First-principles data

antiperovskite PdCo₃N, Pd-site Cu (Cu_Pd), 1 out of 8
functional: PBEsol
DOS near EF (about ±0.4 eV): 1.080 states/eV per atom
spin polarization P close to the Fermi level: -56.06 %
M_tot per cell: 37.98 Bohr magnetons
maximum local spin moment: 1.476 Bohr magnetons